1. MgLi₂ [#227], +2% biaxial strain in the (001) plane, other dimensions held: GGA-PBEsol mean distance to the nearest neighbour 2.938 Å, shortest distance from Mg to its first shell of neighbours 3.245 Å, longest distance from Mg to its first shell of neighbours 3.422 Å
2. RuTiSi₄ [#166]: MACE-MPA-0 (machine-learned potential) shear modulus (Hill average) 39.28 GPa, Young's modulus (Hill average) 105.1 GPa, elastic constant C11 124.2 GPa, elastic constant C12 87.36 GPa, elastic constant C13 89.76 GPa, elastic constant C33 230.8 GPa
3. hcp Cu [P63/mmc], +1.6% biaxial strain in the (0001) plane: r²SCAN+rVV10 density of states within about 0.2 eV of the Fermi level 0.304 states/eV per atom, mean Fermi velocity 10.48 10⁵ m/s, energy relative to the unstrained cell 5.075 meV/atom, mean in-plane stress, positive in tension 4.862 GPa
4. Ga5AlN4P2 [Cm], -2% biaxial strain in the (001) plane: MACE-MPA-0 (machine-learned potential) energy relative to the unstrained cell 5.862 meV/atom, mean in-plane stress, positive in tension -3.361 GPa
5. ZnInGaTe4 [C2], -1.5% biaxial strain in the (001) plane: PET-OMat-S (machine-learned potential) volume 33 Å³/atom
6. Mg₂Mn₂N [#123], +1.5% uniaxial strain along [100], other dimensions held: GGA-PBE (remark: not the ground state) mean distance to the nearest neighbour 2.175 Å, shortest distance from Mn to its first shell of neighbours 1.829 Å, longest distance from Mn to its first shell of neighbours 3.096 Å
7. LiNbCl₃ [#194]: SevenNet-l3i5 (machine-learned potential) elastic constant C44 3.64 GPa
8. Cd₂InP [#63]: r²SCAN+rVV10 density of states within about 0.2 eV of the Fermi level 0.222 states/eV per atom
9. ordered Ga₀.₂₅Al₀.₇₅Sb [#115]: DFT-LDA volume 29 Å³/atom
10. ordered Mg₀.₅Zn₀.₅Sc₂O₄ [#216], +1.2% uniaxial strain along [001]: SevenNet-l3i5 (machine-learned potential) volume 12 Å³/atom
11. ordered Cd₀.₂₅Hg₀.₂₅Zn₀.₅Te [#8], +3% uniaxial strain along [010]: PET-MAD-S 1.6 (machine-learned potential) volume 32 Å³/atom
12. LiFeP [#129], +3% uniaxial strain along [110]: GGA-PBEsol volume 13 Å³/atom
13. Y₃Si₆N₁₁ [#100]: PET-MAD-S 1.6 (machine-learned potential) volume 12 Å³/atom
14. CrFePtNi [#99]: WC density of states within about 0.2 eV of the Fermi level 0.982 states/eV per atom, mean Fermi velocity 2.696 10⁵ m/s, spin polarisation near the Fermi level -13.88 %, largest spin moment on one atom 2.768 μB
15. WMoTe4 [P-6m2]: optB88-vdW formation energy -0.1 eV/atom
16. Ruddlesden-Popper strontium orthotitanate, +1.5% biaxial strain in the (100) plane, other dimensions held: rigid-ion Morse (force field) lowest optical phonon at the zone centre (negative if imaginary) 103.3 cm⁻¹
17. ordered Zr₀.₅Ti₀.₅Si₀.₅Ge₀.₅ [#6]: SevenNet-0 (machine-learned potential) formation energy -0.8 eV/atom
18. K2CuBiI6 [Fm-3m]: r²SCAN+D3(BJ) hole mass (harmonic mean over directions) 0.344 m_e
19. Li₇TaO₆ [#146], on the lattice of Li7BiO6: GGA-PBEsol theoretical band gap 4.4 eV
20. NaLiSc2Te4 [P4/mmm]: AM05 (remark: doubtful) density of states within about 0.2 eV of the Fermi level 0.181 states/eV per atom
21. InAlO₃ [#8], +2% biaxial strain in the (010) plane: MACE-MPA-0 (machine-learned potential) energy relative to the unstrained cell 7.682 meV/atom, mean in-plane stress, positive in tension 5.106 GPa
22. PdNi₃Ge₄ [#6], -1% uniaxial strain along [100]: SevenNet-0 (machine-learned potential) energy relative to the unstrained cell 0.232 meV/atom, uniaxial stress, positive in tension -0.526 GPa
23. Hf2VRu [P4/mmm]: MACE-MPA-0 (machine-learned potential) elastic constant C44 52.76 GPa, Poisson's ratio (Hill average) 0.306, longitudinal speed of sound in a polycrystal 4.379 km/s, transverse speed of sound in a polycrystal 2.316 km/s, elastic Debye temperature 296.3 K
24. NiO [Fm-3m], +2.4% biaxial strain in the (001) plane: WC (remark: not the ground state; doubtful) density of states within about 0.2 eV of the Fermi level 0.601 states/eV per atom, mean Fermi velocity 3.207 10⁵ m/s, largest spin moment on one atom 1.364 μB; vs experiment: unstrained NiO (Fm-3m): ordered moment = 1.8 μB (for Ni, antiferromagnetic)
25. Cs₂LiVO₄ [#36]: PBE+U (remark: doubtful) hole mass (harmonic mean over directions) 5.629 m_e
26. ZrGeSi2O8 [C2], -3% biaxial strain in the (100) plane: PW91 (remark: doubtful) hole mass (harmonic mean over directions) 2.946 m_e
27. AlBAs2 [R3m], +2.4% uniaxial strain along [1-100]: GGA-PBE mean transverse strain -0.421 %
28. wurtzite MgTe [P63mc], +1% biaxial strain in the (0001) plane, other dimensions held: revPBE hole mass (harmonic mean over directions) 0.424 m_e, energy relative to the unstrained cell 1.742 meV/atom, mean in-plane stress, positive in tension 0.723 GPa
29. ordered AlP₀.₂₅As₀.₇₅ [#215]: PET-OMat-S (machine-learned potential) shear modulus (Hill average) 41.29 GPa, Young's modulus (Hill average) 103.7 GPa, elastic constant C11 108.6 GPa, elastic constant C12 51.76 GPa, elastic constant C44 53.02 GPa, Poisson's ratio (Hill average) 0.256
30. La₃AgGeS₇ [#173]: r²SCAN lattice constant a 10.49 Å, lattice constant c 5.875 Å, density 4.875 g/cm³, mean distance to the nearest neighbour 2.469 Å; vs experiment: a = 10.423 Å (hexagonal), density = 4.966 g/cm³ (hexagonal, X-ray density)
31. Zr2TiN3 [C2/m], C2/m order with 50% unlike pairs: PET-OMat-S (machine-learned potential) energy relative to the C2/m order with 44% unlike pairs 3.963 meV/atom
32. SnTiO₂Se [#25]: SevenNet-0 (machine-learned potential) (remark: doubtful: it relaxed to a cell whose proportions differ from the given one's by over 8%) formation energy -1.6 eV/atom